Computed values

Pb4Mg2Se5Te (P-3m1), -1.2% biaxial strain in the (11-20) plane
functional: PET-OMAD-S (machine-learned potential)
volume per atom: 26 Å^3/atom

MnFe4Pd2Ni (P4/mmm), +2.4% uniaxial strain along [100], other dimensions held
functional: r²SCAN
magnetic moment: 2.2 μ_B/atom

Co9TaHf2 (R-3m, No. 166)
functional: GGA-PBEsol
volume per atom: 12 Å^3/atom

BaMnSb2 (P4/nmm)
functional: r²SCAN
magnetic moment: 0.0 μ_B/atom

ZnBa3As2O (P4/mmm, No. 123)
functional: mTASK
strong-absorption onset (α = 10 μm⁻¹): 3.045 eV
reflectance at 589 nm: 16.25 %
optical constant n at 589 nm: 2.350
k at 589 nm: 0.003
optical constant n at 193 nm: 1.940
k at 193 nm: 1.061

ordered Hf0.5Zr0.5SnS4 (P2/m, No. 10), +4.5% shear, axes [100] and [010]
functional: PET-OMat-S+D3(BJ) (machine-learned potential)
strain energy per atom: 5.462 meV per atom
shear stress: 1.761 GPa

Sr2YBiO2Te3 (Cm), +1.2% biaxial strain in the (001) plane
functional: r²SCAN
volume per atom: 29 Å^3/atom

CaF2-type nickel disilicide
functional: SevenNet-0 (machine-learned potential)
v_L (polycrystal): 6.138 km/s
polycrystalline shear wave velocity: 2.177 km/s
Θ_D (elastic): 310.1 K

Ta7Ir (Im-3m)
functional: MS-B86bl
computed band gap: 0.0 eV

Co2Mg (Fd-3m, No. 227), parallel spin alignment
functional: r²SCAN
DOS within ~0.2 eV of E_F: 0.739 states/eV per atom
spin polarisation near the Fermi level: -57.27 %
maximum local spin moment: 1.836 μ_B

ordered Ta0.5Nb0.5W3 (Amm2, No. 38)
functional: GGA-PBEsol
remark: doubtful: it relaxed to a cell whose proportions differ from the given one's by over 8%
DOS within ~0.4 eV of E_F: 0.402 states/eV per atom
ΔE relative to the P4/mmm configuration: 0.078 meV per atom

MoSn2S4Se2 (C2/m), -1% biaxial strain in the (001) plane
functional: r²SCAN+rVV10
longest Se bond length in the first coordination shell: 2.671 Å
relative change in the (001) interplanar spacing: 0.954 %

ordered InSn0.5Ge0.5Te2 (P-1, No. 2), P2/m-type ordering
functional: r²SCAN
DOS within ~0.4 eV of E_F: 0.368 states/eV per atom

AgGdO2 (R-3m, No. 166)
functional: SevenNet-l3i5 (machine-learned potential)
bulk modulus: 103 GPa

MoNbCN (P4/mmm)
functional: PET-OMat-S (machine-learned potential)
Voigt–Reuss–Hill shear modulus: 124.3 GPa
Hill Young's modulus E_H: 327.3 GPa
elastic stiffness coefficient c11: 429.1 GPa
elastic stiffness coefficient c12: 287.3 GPa
elastic stiffness coefficient c13: 160.4 GPa
elastic stiffness coefficient c33: 600.8 GPa

In2Pd2AgNi (P3m1, No. 156), -1% equibiaxial strain in (11-20)
functional: HSE
DOS within ~0.2 eV of E_F: 0.330 states/eV per atom
strain energy per atom: 1.690 meV per atom
average in-plane stress (tensile positive): -1.990 GPa